First-principles data

Task: estimate the r²SCAN+rVV10 shifted to the HSE06 gap result for H7 Li1 O16 S4 (P1, triclinic).
Answer: photon energy hν at the 1 per micron onset of direct absorption 9.32 eV, computed onset–gap separation (E$_{onset}$ − E$_{gap}$) 1.17 eV, photon energy hν at the 10 per micron onset of direct absorption 10.02 eV, α$_{dir}$(589 nm) 0.00 per μm and ideal solar cell efficiency for a 0.5 μm thick absorber with direct absorption only 0.0 %

Task: estimate the r²SCAN+U result for Ti2VO5 (C2/c).
Answer: magnetic moment 0.00 μB/atom

Task: estimate the r2SCAN result for La4 Mn1 O1 S6 (P6$_3$mc, hexagonal).
Answer: EFG V$_{zz}$ (Mn) 0.79 ×10²¹ V/m², Mn quadrupolar asymmetry parameter η$_Q$ 0.00, Mn NQCC (absolute value) 6.28 MHz, highest Mn NQR frequency 1.88 MHz, EFG V$_{zz}$ (O) 0.88 ×10²¹ V/m² and O quadrupolar asymmetry parameter η$_Q$ 0.00

Task: estimate the r²SCAN+rVV10 result for KLiHfCl6 (P-31c).
Answer: average QTAIM charge of K 0.88 e, average QTAIM charge of Li 0.91 e, average QTAIM charge of Hf 2.52 e and average QTAIM charge of Cl -0.72 e